marcasite-type CoSe$_{2}$, dilute Ta impurity
functional: r²SCAN
remark: it replaces Co
heat of solution ΔH$_{sol}$ at the solubility limit: 2.16 eV
solute relaxation volume: 13.6 Å³ per solute atom
μ$_{solute}$: -0.2 Bohr magnetons

YCu$_{6}$O$_{8}$ [Fm-3m], dilute Ti impurity
functional: r²SCAN
remark: it replaces Y
heat of solution ΔH$_{sol}$ at the solubility limit: 0.99 eV
solute relaxation volume: -11.2 Å³ per solute atom

L12 Mn3Ge [Pm-3m], dilute Ga solute
functional: r²SCAN
remark: it replaces Ge
heat of solution ΔH$_{sol}$ at the solubility limit: 0.08 eV
solute relaxation volume: 1.1 Å³ per solute atom

CaRu$_{2}$Ge$_{2}$ [I4/mmm], dilute Si impurity
functional: r²SCAN
remark: it replaces Ge
heat of solution ΔH$_{sol}$ at the solubility limit: -0.02 eV
solute relaxation volume: -2.5 Å³ per solute atom

Ta$_{3}$B$_{2}$ [P4/mbm], dilute Ir impurity
functional: r²SCAN
remark: it replaces Ta
heat of solution ΔH$_{sol}$ at the solubility limit: 1.46 eV
solute relaxation volume: -4.1 Å³ per solute atom

TiAl$_{3}$ [I4/mmm], dilute Zn impurity
functional: r²SCAN
remark: it replaces Al
heat of solution ΔH$_{sol}$ at the solubility limit: 0.06 eV
solute relaxation volume: -1.7 Å³ per solute atom

Ti$_{3}$TaN$_{4}$ [Pm-3m], dilute Cu impurity
functional: r²SCAN
remark: it replaces Ta
heat of solution ΔH$_{sol}$ at the solubility limit: 1.10 eV
solute relaxation volume: -1.2 Å³ per solute atom

RuIr$_{3}$O$_{8}$ [Immm], dilute Cu impurity
functional: r²SCAN
remark: it replaces Ru
heat of solution ΔH$_{sol}$ at the solubility limit: 0.75 eV
solute relaxation volume: -1.1 Å³ per solute atom
μ$_{solute}$: -0.8 Bohr magnetons